{"formula": "cubic BN (F-43m) with C on 6.25% of the B sites (5.3×10²¹ cm⁻³)", "case": "periodic array of neutral dopants, at the undoped r2SCAN lattice, site symmetry 3m, no spin-orbit coupling", "xc": "TASK on r2SCAN geometries", "remark": "not checked against measurements; the valence band edge is ill-defined", "theoretical mean energy of the majority-spin C p level in the gap (above the valence band edge) [eV]": 3.62, "theoretical bottom of the majority-spin C p level in the gap (above the valence band edge) [eV]": 3.15, "theoretical top of the majority-spin C p level in the gap (above the valence band edge) [eV]": 3.82, "filling of the majority-spin C p level in the gap [%]": 100, "share on C of the majority-spin C p level in the gap [%]": 46}